Q: What does HSE06 on r²SCAN geometries give for an O atom (bonded to 2 In and 1 Ga; 2.65 Å from the defect) at interstitial H (charge -1; as H on metal; nearest metals Ga at 1.7 Å, In at 1.8 Å, Zn at 2.7 Å, In at 3.2 Å and In at 3.3 Å) in amorphous In-Ga-Zn oxide (In:Ga:Zn = 3:1:1) (remark: such values missed their lab check; a learned potential made the glass; usually not the lowest form at this charge)?
A: The ¹⁷O QCC (C_Q) is 2.96 MHz.

Task: estimate the B2GP-PLYP-D3(BJ)//ωB97X-D3(BJ) result for the gas-phase dissociative electron attachment e⁻ + GaClI → GaCl + I⁻ (remark: not checked against measurements).
Answer: thermochemical threshold at 0 K -1.97 eV

Q: What does r²SCAN+rVV10 give for regular silicon-oxygen bond near the interface of amorphous La₂O₃ on amorphous SiO₂ (2.7 Å into the amorphous SiO2 from interface 1, total charge 0, reaction: Si-O + a free H atom → Si• + H-O) (remark: one path at one site in one model; an end point may not be fully relaxed; may include a change elsewhere in the stack; the path dips below its start; not checked against measurements)?
A: The total-energy change from initial to final state is -0.17 eV.

Task: estimate the r²SCAN ΔSCF on r²SCAN+rVV10 geometries result for a surface W atom (bonded to H and 10 W, and to N of the adsorbate; 0.1 Å above the adsorbate-free surface's top heavy atom) beside the adsorbed product of the step aniline → NHPh* + H* (aniline dissociates at a bond to H) on clean (110) surface of tungsten (coverage 0.88 per nm²) (remark: its lab check passed, but had no case like this; the product may have lower forms).
Answer: binding energy of the W 4f7/2 photoemission line (zero at the Fermi level, calibrated using one measured line) 31.41 eV, XPS chemical shift of W 4f7/2 from the substrate component 0.02 eV, W 4f7/2 CLS in the initial-state approximation, relative to the substrate peak 0.18 eV and W 4f7/2 final-state shift vs. the substrate line -0.16 eV

Q: What does r²SCAN+rVV10 give for the reaction NH3(g) → NH2* + H* (dissociative adsorption) at two neighbouring top atoms (bare C and bare C) on 4H-SiC(0001̄) with all other sites capped by H (0.98 nm² cell) (remark: this method missed its lab check on barriers; a spin crossing wasn't calculated)?
A: The activation barrier from the adsorbed state is 0.04 eV, the apparent activation energy (TS relative to the separated reactants) is -0.94 eV and the barrier for the reverse reaction is 1.96 eV.

Task: estimate the transition-state theory on r²SCAN+rVV10 result for the reaction Si-H + NH3 → Si-NH2 + H2 of one molecule with one Si-H bond in hydrogenated amorphous silicon carbon nitride (SiCN:H) with 39 at.% H (model composition Si₃₆N₂₂C₂₈H₅₄) (at one 1.49 Å bond picked as typical, with the attacked Si bonded to 2 H and 2 C, and the leaving H to 1 Si) (remark: not checked against measurements; the glass is a bond-switching model; no tunnelling or back reaction).
Answer: pre-exponential factor including the ZPE term at 25 °C (log10 of the value in s⁻¹) 11.5, lg k at 400 °C (rate constant k in s⁻¹, reactant molecule already beside the bond) -4.3, pre-exponential factor including the ZPE term at 400 °C (log10 of the value in s⁻¹) 10.6, lg k at 900 °C (rate constant k in s⁻¹, reactant molecule already beside the bond) 1.7 and pre-exponential factor including the ZPE term at 900 °C (log10 of the value in s⁻¹) 10.3

Q: What does B2GP-PLYP-D3(BJ)//ωB97X-D3(BJ) give for the reaction ZnFI(g) + e⁻ → ZnI⁺(g) + F(g) + 2e⁻ (remark: not checked against measurements)?
A: The thermochemical threshold at 0 K is 13.33 eV.

Task: estimate the RPBE result for cluster of 3 Al atoms on Rh(111) (lowest form found, unreacted with the surface) (remark: the same calculation in r2SCAN+rVV10 missed its lab check).
Answer: island binding energy per atom with respect to well-separated adatoms (> 0 if bound) 0.16 eV, binding energy of one atom to the rest of the adsorbed cluster, relative to an isolated adatom (positive if bound) 0.39 eV, per-atom energy with the bulk metal as zero -0.96 eV and cluster binding energy per atom with respect to atoms in vacuum (> 0 if bound) 4.11 eV

Task: estimate the B3LYP-D4/C-PCM result for the aqueous-phase reaction of H2O with Si(SiH₃)₂F-SiH₃ (Si cluster model) that breaks the Si-Si bond (3 further explicit waters, in pure water, associative path) (remark: this method missed its lab check).
Answer: Gibbs free energy increase at 25 °C between the two points that define the ωB97M-V barrier 113.1 kJ mol⁻¹

Task: estimate the LDA result for the ferroelectric orthorhombic phase of ZrO₂ with 12.5% Ce on cation sites, the dopants in a cluster of adjacent sites (stress-free, Zr28Ce4O64 cell) (remark: not checked against measurements).
Answer: calculated E_gap (counting any defect levels) 2.09 eV

Q: What does r²SCAN with a full core hole give for an O atom (neighbours Ga at 1.84 Å (which has 4 O), Ga at 1.93 Å (5 O), Zn at 2.04 Å (5 O)) in amorphous 1:3:2 indium-gallium-zinc oxide (defect-free, quenched sample 1, 1 eV broadening, energy scale calibrated to ZnO's measured peak) (remark: such values missed their lab check; a learned potential made the glass)?
A: The O K-edge absorption onset at a cross section of 0.25 Mb is 531.98 eV, the center of mass of the O K-edge XAS spectrum between 528 and 548 eV is 538.83 eV, the O K-edge XAS peak position (1st of 5 peaks) is 533.7 eV, the position of the 2nd of 5 oxygen K-edge absorption peaks is 535.8 eV, the position of the 3rd of 5 oxygen K-edge X-ray absorption peaks is 537.7 eV and the energy of the 4th of 5 peaks in the oxygen K-edge X-ray absorption spectrum is 539.5 eV.

Q: What does scalar-relativistic Hartree-Fock give for the helium–hafnium neutral-atom pair in isolation (lowest electronic state found, relative to the separate atoms) (remark: not checked against measurements; lacks spin-orbit coupling, which matters here)?
A: The interatomic potential energy U(r) at r = 0.6 Å is 139.8 eV, the interatomic potential energy U(r) at r = 0.7 Å is 84.42 eV, the interatomic potential energy U(r) at r = 0.8 Å is 53.63 eV, the interatomic potential energy U(r) at r = 0.9 Å is 35.12 eV, the interatomic potential energy U(r) at r = 1 Å is 23.25 eV and the interatomic potential energy U(r) at r = 1.1 Å is 15.39 eV.